Simulation summary

## Mg3 Zr1 (space group P4/mmm), neutral antisite Mg on the Zr sublattice, Zr-rich environment, 32 atoms per supercell
PET-MAD-S 1.6 (machine-learned potential) results
E_f: 0.16 eV

## Zr6CN2 (space group P-31m), neutral Zr vacancy, 27-atom cell, from the pure elements
r2SCAN+D3(BJ) results
E_f: 4.15 eV